Simulation summary

[DFT (r2SCAN)] Rb2MgH4 (rubidium magnesium hydride) (Pnma, no. 62): energy separation between the two highest valence bands = 0.00 eV
[DFT (r2SCAN)] strontium hexaaluminate (Al12SrO19): energy separation between the two highest valence bands = 0.00 eV